First-principles data

formula; space group; case; theory; result
Sr5Ge2Si; I4/mcm; neutral Ge monovacancy (V(Ge)), cell size N_atoms = 32; PBEsol; density of states within about 0.4 eV of the Fermi level 0.440 states/eV per atom
Cr2GaC MAX phase; P63/mmc; Hg substituting for Ga, 1 in 8; mBEEF; "density of states within about 0.4 eV of the Fermi level 0.576 states/eV per atom; spin polarisation near the Fermi level 35.94 %; net spin moment of the cell 22.12 μB; largest spin moment on one atom 2.323 μB"
titanium silicide (Ti3Si); Pm-3n; -; MS-PBEl; density of states within about 0.4 eV of the Fermi level 1.356 states/eV per atom
Cu3Au-type TiPt3; -; -; r2SCAN; density of states within about 0.4 eV of the Fermi level 0.644 states/eV per atom
intermetallic Ag3Al5; P2/m; neutral Al monovacancy (V(Al)) (next to 5 Ag and 7 Al), cell size N_atoms = 32; LDA; density of states within about 0.4 eV of the Fermi level 0.332 states/eV per atom
CsCl-type TiRu; -; Cu atom occupying a Ti lattice site (Cu(Ti)), doped with 25% copper; LDA; density of states within about 0.4 eV of the Fermi level 0.679 states/eV per atom
magnesium copper oxide (Mg4CuO5); I4/mmm; Li atom occupying a Cu lattice site (Li(Cu)), 1 of 5 replaced; SCAN+rVV10; "density of states within about 0.4 eV of the Fermi level 0.060 states/eV per atom; spin polarisation near the Fermi level -91.10 %; net spin moment of the cell 5.001 μB; largest spin moment on one atom 0.757 μB"
Zr4InGeN2; P-6m2; neutral interstitial N (N(i)), cell size N_atoms = 32; HSE06; density of states within about 0.4 eV of the Fermi level 0.341 states/eV per atom
scandium platinum silicide (Sc3Pt7Si4); P-1; -; r²SCAN+rVV10+SOC; density of states within about 0.4 eV of the Fermi level 0.417 states/eV per atom
C14 Laves phase Na2Ba; -; Mg atom occupying a Na lattice site (Mg(Na)) (site 1 of 2), 1 of 24 replaced; PBEsol; density of states within about 0.4 eV of the Fermi level 0.816 states/eV per atom
intermetallic TaMoCo5Pt; P1; -; r2SCAN; "density of states within about 0.4 eV of the Fermi level 0.630 states/eV per atom; spin polarisation near the Fermi level -11.61 %; largest spin moment on one atom 1.170 μB"
barium zinc gallium silicide (Ba2Zn4Ga3Si); P-4m2; neutral Ga monovacancy (V(Ga)) (5-fold site), cell size N_atoms = 30; r²SCAN+SOC; density of states within about 0.4 eV of the Fermi level 0.420 states/eV per atom
intermetallic MoRh2; P21/m; -; BEEF-vdW; density of states within about 0.4 eV of the Fermi level 0.813 states/eV per atom
barium palladium tin antimonide (Ba2Pd4SnSb3); P-4m2; neutral Sb monovacancy (V(Sb)) (4-fold site), cell size N_atoms = 30; rev-vdW-DF2; density of states within about 0.4 eV of the Fermi level 0.563 states/eV per atom
hafnium molybdenum carbide (Hf3MoC4); P-1; -; r2SCAN; density of states within about 0.4 eV of the Fermi level 0.309 states/eV per atom
Cu3SbTe4; I-42m; Ag atom occupying a Cu lattice site (Ag(Cu)) (site 2 of 2), 1 of 12 replaced; PBEsol; density of states within about 0.4 eV of the Fermi level 0.410 states/eV per atom